Computed values

Calculations on Bi2TeSeS (space group C2/m) with DFT-LDA yield a harmonic mean of the directional hole effective masses of 0.219 m_0.